With HSE06@PBE, we obtain for 4H-SiC (+3.6% shear strain between [11-20] and [1-100]) a calculated energy gap of 2.87 eV. Experiment gives unstrained SiC (4H, P63mc) a band gap of 3.27 eV (indirect, exciton gap).